Within r2SCAN+rVV10, the (010) face of BaO4 (C2/c) is found to have a work function φ of 4.68 eV.